Calculated properties

compound  symmetry  theory  density [g/cm³]  energy above competing phases [meV/atom]  cohesive energy [eV/atom]
ZnGaSe2  No. 164  r²SCAN+rVV10  5.44  203  3.08